Q: What does PBEsol give for MnIr4 (I4/m)?
A: The spin-resolved plasma frequency ω$_p$ (each spin) is 3.5 eV, the DOS at E$_F$ per spin channel is 0.43 per eV per atom, the electron-phonon coupling strength for carriers of either spin is 0.45 and the transport e-ph coupling strength for each spin direction is 0.46.

Task: estimate the r2SCAN result for Cu$_3$Al (Pmmn, orthorhombic).
Answer: unscreened plasma energy ħω_pl 8.2 eV, Fermi velocity v$_F$ (rms) 1.01 ×10⁶ m/s, Fermi-level density of states g(E$_F$) summed over spin 0.31 per eV per atom, EPC constant λ 0.28, transport e-ph coupling strength (λ$_{tr}$) 0.27 and λ$_{tr}$-weighted median phonon energy 18 meV

Q: What does r2SCAN give for ZrAl$_4$C$_4$ (P$\bar{3}$m1, trigonal)?
A: The unscreened plasma energy ħω_pl is 1.8 eV, the Fermi velocity v$_F$ (rms) is 0.36 ×10⁶ m/s, the ħω_ln is 37 meV, the root-mean-square phonon energy ħω_2 weighted by electron–phonon coupling is 49 meV, the λ⟨(ħω)²⟩ is 540 meV² and the phonon energy at which the cumulative electron-phonon coupling λ(ω) reaches half its total is 44 meV.

Q: What does r2SCAN give for YCo2B2 (I4/mmm)?
A: The unscreened plasma energy ħω_pl is 4.3 eV, the Fermi velocity v$_F$ (rms) is 0.54 ×10⁶ m/s, the Fermi-level density of states g(E$_F$) summed over spin is 0.29 per eV per atom, the EPC constant λ is 0.23, the transport e-ph coupling strength (λ$_{tr}$) is 0.24 and the λ$_{tr}$-weighted median phonon energy is 26 meV.

Q: What does r2SCAN give for CaNi$_2$Si$_2$ (I4/mmm, tetragonal)?
A: The plasma energy ħω_p along a is 5.5 eV and the Drude plasma energy ħω_p in the c direction is 5.5 eV.

Task: estimate the PBEsol + SOC result for La2CuSb4 (P-4m2).
Answer: plasma energy ħω_p along a 5.2 eV and Drude plasma energy ħω_p in the c direction 1.6 eV

Q: What does r2SCAN give for MoCoP2 (P63/mmc)?
A: The unscreened plasma energy ħω_pl is 4.4 eV, the Fermi velocity v$_F$ (rms) is 0.47 ×10⁶ m/s, the ħω_ln is 22 meV, the root-mean-square phonon energy ħω_2 weighted by electron–phonon coupling is 28 meV, the λ⟨(ħω)²⟩ is 370 meV² and the phonon energy at which the cumulative electron-phonon coupling λ(ω) reaches half its total is 19 meV.

Q: What does r2SCAN give for Ti$_2$Nb$_2$C$_3$ (C2/m, monoclinic)?
A: The unscreened plasma energy ħω_pl is 3.2 eV, the Fermi velocity v$_F$ (rms) is 0.39 ×10⁶ m/s, the ħω_ln is 33 meV, the root-mean-square phonon energy ħω_2 weighted by electron–phonon coupling is 46 meV, the λ⟨(ħω)²⟩ is 670 meV² and the phonon energy at which the cumulative electron-phonon coupling λ(ω) reaches half its total is 28 meV.